Within optB88-vdW//rev-vdW-DF2, the reaction Ti(N(CH3)2)2Cl2* → Ti(N(CH3)2)Cl2* + N(CH3)2* on Al-terminated Al3Ti(110) precovered with 17.1 Al per nm² (surface cell area 1.4 nm²) (remark: the same calculation in rev-vdW-DF2 missed its lab check on clean surfaces' barriers; no saddle was found on the path) is found to have an E_a,app along the proposed path (gas-phase reactant as reference) of -0.71 eV and a change in energy of the proposed path's highest point on going from the clean to the covered surface, both measured from the gas of 0.87 eV.

SiH3CH3* → SiH2CH3* + H* over Si-terminated tetragonal MoSi2(112) in the presence of 6.5 CH3 per nm² (surface cell area 1.24 nm²) was studied in rev-vdW-DF2 (remark: this method missed its lab check on clean surfaces' barriers; the layer has a lower arrangement that the search missed; the barrier may be far too high, as the path may not begin at the reactant's lowest pose; the surface itself rearranges; counts from the reactant's rearranged layer; the top may be too high, as its layer is in a higher form than the reactant's; may include a further rebuilding of the surface; the barrier may be far too high, as the top wasn't joined to the reactant; no saddle, as the path falls straight to the products), where its E_a,app along the proposed path (gas-phase reactant as reference) equals 0.46 eV.

Within r²SCAN+rVV10//rev-vdW-DF2, the elementary step SiH3Cl* → SiH2Cl* + H* on the Si termination of NbSi2(10-12) at 9.1 nm⁻² Cl precoverage (surface cell area 1.53 nm²) (remark: the same calculation in rev-vdW-DF2 missed its lab check on clean surfaces' barriers; the layer has a lower arrangement that the search missed; the surface itself rearranges; counts from the reactant's rearranged layer; the top may be too high, as its layer is in a higher form than the reactant's; the search may have missed a lower arrangement of the layer; may include a further rebuilding of the surface; the barrier may be far too high, as the top wasn't joined to the reactant; no saddle, as the path falls straight to the products) is found to have an E_a,app along the proposed path (gas-phase reactant as reference) of 0.20 eV.

the reaction SiH3N(CH3)2* → SiH2N(CH3)2* + H* on Si-terminated TaSi2(10-12) precovered with 3.9 N(CH3)2 per nm² (1.53 nm² cell) was studied in r²SCAN+rVV10//rev-vdW-DF2 (remark: the same calculation in rev-vdW-DF2 missed its lab check on clean surfaces' barriers; the layer rearranges into a higher form than its reference, and a lower one may exist; any barrier to entering the layer is left out; no saddle, as the path falls straight to the products; the top lies below the separated reactants or products), where its E_a,app along the proposed path (gas-phase reactant as reference) equals -0.57 eV.

the reaction Rh(CH2CHCHCH2)(Cp)* → Rh(CH2CHCHCH2)* + (Cp)* on Rh(111) precovered with 1.9 (Cp) per nm² (surface cell area 1.57 nm²) was studied in r²SCAN+rVV10//rev-vdW-DF2 (remark: the same calculation in rev-vdW-DF2 missed its lab check on clean surfaces' barriers; no saddle, as the path falls straight to the products; the slab's lower magnetic state isn't used; the top lies below the separated reactants or products), where its E_a,app along the proposed path (gas-phase reactant as reference) equals -2.15 eV.

I2* -> 2 I* on Al-terminated Ni2Al3(10-11) was studied in optB88-vdW//rev-vdW-DF2 (remark: the same calculation in rev-vdW-DF2 missed its lab check; no saddle, as the path falls straight to the products; a reactant or product has no intact minimum), where its E_a,app along the proposed path (gas-phase reactant as reference) equals -1.77 eV.

Within RPBE//rev-vdW-DF2, the reaction RhCl(CO)2* → Rh(CO)2* + Cl* on Al/Rh-terminated RhAl(110) precovered with 5.9 CH3 per nm² (1.01 nm² cell) (remark: any barrier to entering the layer is left out; no saddle, as the path falls straight to the products) is found to have an E_a,app along the proposed path (gas-phase reactant as reference) of -0.69 eV.

Within RPBE//rev-vdW-DF2, the dissociation of adsorbed O3 into adsorbed O2 and O on PF3-precovered Ru(0001) (2.9 PF3 per nm²) (surface cell area 1.02 nm²) (remark: no saddle was found on the path) is found to have an E_a,app along the proposed path (gas-phase reactant as reference) of 0.02 eV.

Within rev-vdW-DF2, the reaction I2* → 2 I* on N-terminated ε-TaN(10-11) (remark: this method missed its lab check; no saddle, as the path falls straight to the products; a reactant or product has no intact minimum) is found to have an E_a,app along the proposed path (gas-phase reactant as reference) of -1.08 eV.

Within optB88-vdW//rev-vdW-DF2, the RuCl2(CO)3* → RuCl(CO)3* + Cl* step on CsCl-type RuSi(110) with Ru/Si termination and 16.5 Ru atoms nm⁻² of precoverage (surface cell area 0.97 nm²) (remark: the same calculation in rev-vdW-DF2 missed its lab check on clean surfaces' barriers; the program warned about an electronic state; no saddle, as the path falls straight to the products; further bonds break past the saddle) is found to have an E_a,app along the proposed path (gas-phase reactant as reference) of -5.81 eV.

the elementary step SiH2I2* → SiH2I* + I* on the Ni/Si-terminated NiSi(111) surface precovered by 1.9 acac nm⁻² (1.54 nm² cell, acac: acetylacetonate) was studied in optB88-vdW//rev-vdW-DF2 (remark: the same calculation in rev-vdW-DF2 missed its lab check on clean surfaces' barriers; any barrier to entering the layer is left out; no saddle was found on the path), where its E_a,app along the proposed path (gas-phase reactant as reference) equals -0.60 eV.

the reaction Co(CH2CHCH2)(CO)3* → Co(CH2CHCH2)(CO)2* + CO* on Co/Si-terminated CoSi(100) precovered with 20.5 Co per nm² (1.56 nm² cell) was studied in RPBE//rev-vdW-DF2 (remark: may include the slab's own magnetism; the barrier may be far too high, as the top wasn't joined to the reactant; no saddle, as the path falls straight to the products), where its E_a,app along the proposed path (gas-phase reactant as reference) equals -1.20 eV.